Simulation summary

Q: What does r²SCAN+rVV10 give for Cmcm VB(010) on P-3m1 CaMg2Sb2(10-11) (remark: this method failed a lab check: work of separation)?
A: The work of separation is 2.05 J/m^2.

Q: What does r²SCAN+rVV10 give for hexagonal NbN(10-10) deposited on cubic TaN(100)?
A: The work of separation is 2.65 J/m^2, the closest atomic contact across the interface is 1.91 Å and the work function difference (NbN minus TaN) is 2.48 eV.

Q: What does r²SCAN+rVV10 give for hexagonal Co(10-10) deposited on tetragonal PaAs$_{2}$(001)?
A: The work of separation is 2.82 J/m^2, the closest atomic contact across the interface is 2.30 Å and the work function difference (Co minus PaAs$_{2}$) is 0.21 eV.

Task: estimate the r²SCAN+rVV10 result for cubic Laves phase NdMg$_{2}$(111) deposited on rhombohedral InF$_{3}$(0001) (remark: this method failed a lab check: work of separation).
Answer: work of separation 2.92 J/m^2

Task: estimate the r²SCAN+rVV10 result for tetragonal TaO$_{2}$(100) deposited on NaCl-type InTe(111).
Answer: work of separation 0.58 J/m^2, closest atomic contact across the interface 2.17 Å and work function difference (TaO$_{2}$ minus InTe) 0.36 eV

Task: estimate the r²SCAN+rVV10 result for CuAu-type NbIr(110) deposited on tetragonal CdZnTe$_{2}$(001) [zincblende (100)] (remark: this method failed a lab check: work of separation).
Answer: work of separation 2.14 J/m^2

Task: estimate the r²SCAN+rVV10 result for P4/mmm TiAl(110) on R-3m TlBiTe2(10-14) (remark: this method failed a lab check: work of separation).
Answer: work of separation 1.67 J/m^2

Task: estimate the r²SCAN+rVV10 result for rhombohedral B(01-12) deposited on orthorhombic ScAlN$_{2}$(010) [wurtzite (10-10)].
Answer: work of separation 3.07 J/m^2, closest atomic contact across the interface 1.50 Å and interfacial dipole shift 2.69 eV